DFT results

When a free-standing 2D crystal of Bi2SbGaTe6 (space group Pm) (1 layer thick) is calculated with HSE, the ionization potential is 5.35 eV.
We ran HSE on Be substituting for Ge in Cu2GeTe3 (space group Cm) (1 in 5) and found that its density of states within about 0.4 eV of the Fermi energy is 0.223 states/eV per atom.
We ran HSE on La3Ir3Ga2 (space group Cmcm) and found that its theoretical energy gap is 0.00 eV.
When substitutional Pt on the Zn site in ilmenite zinc tin trioxide (site fraction 1/8) is calculated with HSE, the cell length a is 5.283 angstrom, the lattice constant c is 14.42 angstrom, the average of the 6 shortest interatomic distances from the doping site is 2.275 angstrom and the relative variation of the volume per atom is 3.245 %.
We ran HSE on substitutional Ag on the Zn site (site 1 of 3) in Mg2Zn5O7 (space group C2/m) (site fraction 1/15) (remark: doubtful) and found that its theoretical maximum gap around the Fermi energy is 1.720 eV.
We ran AM05 on Cs3GaP2 (space group P21/c) (remark: doubtful: it includes the strain energy of another functional's geometry) and found that its ΔEf is -0.40 eV atom⁻¹.
When the (10-10) surface of SrMgSe2 (space group R-3m) (9.5 Å film) is calculated with HISS (remark: doubtful: the cells may differ in a second way, such as a distortion that only some of them made, so their differences needn't come from the stated change), the ionization potential is 5.14 eV.
We ran SevenNet-l3i5 (machine-learned potential) on ScZrTaO6 (space group P42nm) and found that its bulk modulus K is 197 GPa.
When the (001) surface of SrZrO3 (space group C2/c) (5.5 Å film) is calculated with HSE, the E_vac − E_CBM is 2.14 eV.
We ran DFT-LDA on Ti2Co2Cu(100) surface (space group P4/mbm) (13.3 Å slab) and found that its density of states within about 0.2 eV of the Fermi energy is 0.890 states/eV per atom.
When LiCaAs(100) surface (space group P4/nmm) (10.5 Å slab) is calculated with DFT-LDA, the E_vac − E_CBM is 2.34 eV.
When the (010) surface of Bi3AsSe3 (space group P21/m) (4.2 Å film) is calculated with HSE, the surface energy σ is 0.19 J/m^2.
We ran DFT-LDA on a thin (0001)-oriented layer of Co (cobalt metal) (t ≈ 10 Å, outermost Co atoms replaced with Fe) and found that its E_vac − EF is 5.16 eV.
We ran PBEsol+U+SOC on TbNiAl2(001) surface (space group Cmcm) (6.8 Å slab) and found that its density of states within about 0.2 eV of the Fermi energy is 0.808 states/eV per atom, its largest local magnetic moment (spin contribution) is 5.932 μ_B and its largest orbital moment magnitude on any atom is 1.391 μ_B.
We ran GW (G₀W₀@r2SCAN) on a neutral Cl-site vacancy in Cs4Cl3Br (space group Pm-3m) (32-atom supercell) and found that its theoretical maximum gap around the Fermi energy is 4.580 eV and its theoretical E_gap (HOMO-LUMO) is 1.873 eV.
We ran HSE on VCrPt6 (space group P4/mmm) and found that its density of states within about 0.4 eV of the Fermi energy is 0.561 states/eV per atom, its spin polarisation in the vicinity of the Fermi level is 32.53 % and its largest local magnetic moment (spin contribution) is 3.482 μ_B.
We ran SOGGA on SrCuSn2(001) surface (space group Cmcm) (6.8 Å slab) and found that its E_vac − EF is 3.98 eV.
We ran HSE on YSeS (space group P1) and found that its theoretical energy gap is 2.60 eV.
When substitutional Zn on the Cu site (site 3 of 3) in Y2Cu4SnGe3 (space group C222) (site fraction 1/12) is calculated with r²SCAN, the density of states within about 0.4 eV of the Fermi energy is 0.289 states/eV per atom.
We ran N12 on a neutral S-site vacancy (site 3 of 3) in Zn6S5Se (space group C222) (24-atom supercell) and found that its theoretical maximum gap around the Fermi energy is 1.867 eV and its theoretical E_gap (HOMO-LUMO) is 1.867 eV.
When Ta4Nb4Mo(100) surface (space group I4/mmm) (9.8 Å slab) is calculated with HSE12, the density of states within about 0.2 eV of the Fermi energy is 0.679 states/eV per atom.
We ran HSE06+D3 on ZnSnS3 (space group R-3) and found that its theoretical energy gap is 2.27 eV.
When substitutional Bi on the Pb site in BaCaPb (space group Pnma) (site fraction 1/8) is calculated with vdW-DF2 (remark: doubtful: it includes the strain energy of another functional's geometry), the substitutional energy is -0.47 eV.
We ran DFT-LDA on Sc substituting for Mo in A15 Mo3Sn (space group Pm-3n) (1 in 24) and found that its density of states within about 0.4 eV of the Fermi energy is 0.567 states/eV per atom.
When the (010) surface of Cs2SrZn2Se4 (space group C2/m) (6.3 Å film) is calculated with HSE, the ionization potential is 3.95 eV.
We ran r²SCAN on Ta substituting for Zr in HfZrN2 (space group P-6m2) (1 in 9) and found that its density of states within about 0.4 eV of the Fermi energy is 0.248 states/eV per atom.
When Zr substituting for Ca (site 1 of 3) in SrCa3Mg4 (space group P4/mmm) (16.7% Zr) is calculated with LAK, the density of states within about 0.4 eV of the Fermi energy is 0.767 states/eV per atom.
When Cd2HgS2Te (space group I-4m2) is calculated with HSE, the electron band mass is 0.10 m0.
When a neutral Te-site vacancy in Pb4S3Te (space group Amm2) (32-atom supercell, elemental reference states) is calculated with HSE (remark: doubtful: it includes the strain energy of another functional's geometry), the formation energy E_f is 2.02 eV.
When Sc4Pt2AuAg(11-20) surface (space group R-3m) (11.7 Å slab) is calculated with HISS, the density of states within about 0.2 eV of the Fermi energy is 0.560 states/eV per atom.
When CaMgIn(001) surface (space group Pnma) (8.7 Å slab) is calculated with DFT-LDA, the density of states within about 0.2 eV of the Fermi energy is 0.918 states/eV per atom.
When InGa7P6As2 (space group Cm) is calculated with HSE, the cell length a is 25.85 angstrom, the b lattice parameter is 3.940 angstrom, the lattice constant c is 6.828 angstrom and the conventional unit cell angle β is 95.08 °.